A (100) slab of YAsO (Imm2) (3.9 Å slab) was studied in HSE06, where its ionization potential equals 4.44 eV.
Be16PO15 (Cm) was studied in PBEsol, where its largest spin moment on one atom equals 0.296 μB.
Within r²SCAN+D4, the point defect Cd_In (next to 3 As and 1 P) in In4GaP2As3 (C2) (substitution level 1/12) (remark: doubtful: it includes the strain energy of another functional's geometry) is found to have a substitution energy of 1.10 eV.
Sb2Se (P-3m1) was studied in r²SCAN+D3(BJ), where its lattice constant a equals 4.173 Å and its lattice constant c equals 17.21 Å.
The (100) surface of InAl4P2As3 (Imm2) (6.0 Å film) was studied in PBEsol, where its calculated band gap equals 0.00 eV.
The (100) surface of YInV2O8 (I-4m2) (7.0 Å film) was studied in PBEsol, where its electron affinity equals 4.80 eV.
A (11-20) slab of RbNbCl6 (R-3m) (19.2 Å slab) was studied in HSE12s, where its calculated band gap equals 3.37 eV.
Cr3CoB2 (Fmm2) was studied in PBEsol, where its lattice constant a equals 4.172 Å, its lattice constant b equals 7.079 Å, its lattice constant c equals 7.209 Å, its density equals 7.380 g/cm³, its mean distance to the nearest neighbour equals 2.134 Å and its mean distance from Co to its 15 nearest neighbours equals 2.474 Å.